Calculated properties

r2SCAN meta-GGA predicts that Cu3NbO4 (space group I-42m, #121) has a volumetric mass density of 5.84 g/cc.
HSE06 hybrid DFT predicts that NiHf2S4 (space group Cm, #8) has a computed Eg of 0.88 eV.
r2SCAN meta-GGA predicts that palladium(II) disulfate (space group P21/c, #14) has an electron effective mass m* of 29.00 m₀.
r2SCAN+rVV10 predicts that K4Y3InS8 (space group R-3m, #166) has a conduction-band effective mass parallel to the ab plane of 0.26 m₀ and an electron mass parallel to the c-axis of 1.0 m₀.